DFT results

amorphous SiO2 slab bearing 4.1 OH per square nanometer of surface, band of the bend of CH bonded to two C and Hf (mixed with the C-C stretch of CH bonded to two C and Hf; the 3rd highest in wavenumber of 6 such; 2 modes per cell) at the reacting site after the step O-H* + O-Hf(C5H5)(NMe2)2* → (O)2Hf(C5H5)(NMe2)* + HNMe2 (earlier: HfCp(NMe2)3 binds at O-H and loses NMe2 as HNMe2), in-plane cell area of 1.5 nm² / PBEsol (remark: not checked against measurements; one small patch, and a learned potential made the glass; the product may have lower forms) / out-of-plane IR intensity per cell: 3.2 km/mol
clean Si(111)-2×2 with adatoms, band of the wag of SiH2 bonded to Cl and Si (one mode per cell) at the reacting site after the step SiH2Cl2(g) → SiH2Cl* + Cl* (at an adatom and the nearest rest atom (bare Si and bare Si)), 1.5 nm² cell / r²SCAN+rVV10 (remark: not checked against measurements; this method's intensities are noisy on Si and Ge, and weak ones by twofold or more; the product may have lower forms) / out-of-plane IR intensity per cell: 58 km/mol